DFT results

At the ωB97M-V/SMD//B3LYP-D4 with no outer waters level, the monoanion [Ba(C2H5O7P2)(H2O)6]⁻ in water solution (distorted dodecahedral, singlet, ligand bound by 2 phosphoryl O, protonated at alcohol O and phosphoryl O; ligand, in any protonation state: 1-hydroxyethane-1,1-diphosphonate) shows an IAO charge on Ba of 1.82 e, a ligand IAO charge, 1-hydroxyethane-1,1-diphosphonate of -2.71 e, a mean IAO partial charge on the H₂O ligands of -0.02 e and a q_IAO(most positive H) of 0.423 e.